[r2SCAN ΔSCF] InGaZnO4 in a low-density amorphous state at 5.24 g/cm³, In atom (with a share of the trapped electrons; neighbours O at 2.09, 2.19, 2.21 and 2.57 Å; nearest metal In at 2.74 Å; 1.56 Å from the defect) at an O vacancy holding one H (charge -1; as H on metal; the missing O was bonded to 2 In and 1 Ga; nearest metals In at 1.6 Å, In at 2.0 Å, In at 2.9 Å, In at 3.5 Å and Ga at 3.5 Å) (remark: not checked against measurements; a learned potential made the glass; metals trap two of the electrons, and in HSE06 such forms are almost never as stable as charge +1; without the cell's charged background, about 0.2 eV higher per unit of positive charge): XPS chemical shift ΔEb of the In 3d level relative to its mean in the defect-free film = -0.24 eV